First-principles data

third transition state in the aqueous cleavage of the Si-Si bond of SiH2(OH)-Si(SiH3)2GeH3 (a cluster model of SiGe) by F⁻, 3 further explicit waters, etchant at 1 mol/L, associative path; at this point: H transfer | B3LYP-D4/C-PCM | distance between the central Si and the leaving Si: 4.118 Å | imag. freq. (abs. value): 1190 cm⁻¹
otherwise H-passivated Si(001)-2×1 surface, reaction SiH2CH3* → SiH* + CH4(g) (elimination from an adsorbed fragment; the group's CH3 leaves with one of its own H atoms) at the two atoms of one dimer (Si-SiH2CH3 and Si-H), 2.36 nm² cell | transition-state theory on rev-vdW-DF2//r²SCAN+rVV10 (remark: not checked against measurements) | log₁₀ of the first-order rate constant for barrier crossing at 400 °C, in s⁻¹: -5.7 | log₁₀ of the first-order rate constant for barrier crossing at 600 °C, in s⁻¹: -1.3 | log₁₀ of the first-order rate constant for barrier crossing at 800 °C, in s⁻¹: 1.5 | log₁₀ of the first-order rate constant for barrier crossing at 1000 °C, in s⁻¹: 3.4
InGaZnO4 (amorphous), Ga atom (neighbours O at 1.83, 1.85, 1.90 and 1.90 Å; nearest metal Zn at 3.01 Å; 4.36 Å from the defect) at an O vacancy (charge +1; the missing O was bonded to 2 In, 1 Ga and 1 Zn; nearest metals In at 2.0 Å, Zn at 2.2 Å, Ga at 2.3 Å, In at 2.8 Å and Zn at 3.2 Å) | r2SCAN meta-GGA (remark: a learned potential made the glass; it may ionize in a larger cell; this form is never the stable one in HSE06) | s-channel spin population in the atom's projector augmented-wave sphere: 0.007 electrons | p spin population ρp inside the atom's PAW sphere: 0.006 electrons | atomic d spin population ρd within the PAW radius: 0.001 electrons
self-trapped holes (a peroxide at charge +2) in amorphous In-Ga-Zn oxide (In:Ga:Zn = 2:3:1), on atoms within a few Å of an O site at the top of the valence band, originally bonded to Ga at 1.86 Å, Zn at 1.88 Å, In at 2.06 Å | HISS (remark: a learned potential made the glass; not checked against measurements, and a related check on crystals missed; a single hole may be bound too weakly; one site in one model; includes a lasting rearrangement of the glass; a lower form of another sort isn't counted) | transition level ε(+2/+1) measured down from the CBM: 2.15 eV | transition level ε(+2/+1) measured from the VBM: 1.41 eV
bare (100) face of TiN, reaction Mo(PhEt)2 → C16H19Mo* + H* (by C-H scission, on the surface's metal atoms; Mo(PhEt)2 = bis(ethylbenzene)molybdenum) at a full inhibitor layer of trimethoxy(propyl)silane (bound by Si(nPr)(OMe)3 → SiC5H13O2* + CH3O*; 1.7 per nm²), 1.78 nm² cell | r²SCAN+rVV10 (remark: an unconfirmed saddle) | QTAIM charge of the reacting C atom at the transition state: -0.27 e | QTAIM charge of the reacting H atom at the transition state: -0.23 e
Nb(NMe2)5 adsorbed on α-cristobalite SiO2(101) with 4.9 single silanols per nm², coverage 0.61 per nm², intact | rev-vdW-DF2//r²SCAN+rVV10 (remark: the same calculation in r2SCAN+rVV10 missed its lab check) | adsorption energy (negative if bound): -0.80 eV
yttrium–osmium neutral-atom pair in isolation, lowest electronic state found, relative to the separate atoms | scalar-relativistic MP2 (remark: not checked against measurements) | pair interaction energy at an interatomic distance of 0.4 Å: 6882.6 eV | pair interaction energy at an interatomic distance of 0.7 Å: 1036.1 eV | pair interaction energy at an interatomic distance of 0.8 Å: 617.8 eV | pair interaction energy at an interatomic distance of 0.9 Å: 371.3 eV | pair interaction energy at an interatomic distance of 1 Å: 223.9 eV
diamond-cubic Ge, antimony at a substitutional site neighboring carbon at a substitutional site, at the measured lattice, charge +1, atom: Ge with 1 C at 2.10 Å and 3 Ge at 2.49 to 2.50 Å, 2.1 Å from the defect | r2SCAN meta-GGA | QTAIM atomic charge of Ge in the ground state: 0.33 e | Δq_Bader(Ge) relative to the pristine bulk: 0.33 e
polar orthorhombic (space group No. 29) ZrO2 co-substituted with Ga (3.12% of cation sites) and Sc (3.12% of cation sites) plus compensating O-site vacancies (1.56% of O sites), stress-free, one quasi-random Zr30GaScO63 cell | r²SCAN+rVV10 (remark: not checked against measurements) | a-axis length: 5.257 Å | b lattice parameter: 5.055 Å | lattice constant c: 5.084 Å
β-Si3N4(0001) with 6.0 NH2 and 6.0 NH per nm², reaction N-WCl4* + NH3 → N-WCl3(NH2)* + HCl (co-reactant's ligand exchange; following N-H* + WCl5 → N-WCl4* + HCl; the grafted W is bonded to one N of the surface; one surface proton has also moved), 1.50 nm² cell | transition-state theory on rev-vdW-DF2//r²SCAN+rVV10 (remark: r2SCAN+rVV10 missed its lab check on barriers; the products lie above the transition state) | base-10 logarithm of the rate constant (s⁻¹) at 300 °C, with the adsorbed state as the initial state: 2.7 | base-10 logarithm of the rate constant (s⁻¹) at 400 °C, with the adsorbed state as the initial state: 4.1
an isolated pair of neutral Li and Br atoms, lowest electronic state found | scalar-relativistic r²SCAN | energy gap between the two lowest electronic configurations found at 0.35 Å: 0.79 eV
m-ZrO2, oxygen vacancy neighboring a fluorine-on-oxygen substitution, in its lowest form at each charge | DD-r²SCAN (remark: the supercell may bias an open shell's anisotropy; not checked against measurements) | minimum principal component of the elastic dipole tensor for q = 0 (positive = expansive): -2.6 eV | intermediate eigenvalue of the elastic dipole tensor in charge state 0 (positive for lattice expansion): -0.1 eV | highest principal component of the elastic dipole tensor, P_max (charge state 0, positive for expansion of the host): 5.1 eV
oxygen interstitial in a-In2O3, at a site where it rests at charge 0 as a peroxide ion, with O bonded to In at 2.21 Å, In at 2.45 Å, In at 2.57 Å, and O bonded to In at 2.18 Å, In at 2.23 Å, Fermi level at the conduction band minimum, against ½O2 | HSE06 (relaxed in HSE06) (remark: a learned potential made the glass; not checked against measurements, and a related check on crystals missed; one site in one model; a lower form of another sort isn't counted; the glass itself moved as HSE06 relaxed it) | formation energy in charge state -1: 0.50 eV
O_i in a-In-Ga-O (In:Ga = 1:5), mean over sites, Fermi level at the conduction band minimum, against ½O2 | HSE06 hybrid DFT (remark: a learned potential made the glass; not checked against measurements, and a related check on crystals missed) | formation energy in charge state 0: 1.06 eV | formation energy in charge state -2: -1.65 eV
intermetallic OsAl in Pm-3m, B_i diffusion, at the highest saddle for diffusion in three dimensions, B next to 4 Os and 1 Al | r2SCAN meta-GGA | shortest boron-osmium distance: 1.87 Å | shortest boron-aluminum distance: 1.90 Å | distance from B to the nearest ideal Al lattice site: 1.23 Å | B jump distance: 2.12 Å
bare (110) face of RuAl, Si atom (bonded to 2 H, and to 2 Ru of the surface) of intact adsorbed SiH2, coverage 1.00 per nm² | r²SCAN ΔSCF on r²SCAN+rVV10 geometries (remark: its lab check passed, but had no case like this; at best metastable, as a reacted form is lower) | Fermi-referenced Si 2p3/2 XPS binding energy calibrated to a single measured peak: 98.69 eV